First-principles data

Task: estimate the r2SCANh result for tetragonal TaLaNaCsO5 (P4/nmm).
Answer: theoretical band gap 5.08 eV

Task: estimate the r2SCAN result for rhombohedral Sc2Zn3N4 (R-3m).
Answer: enthalpy of formation -0.98 eV per atom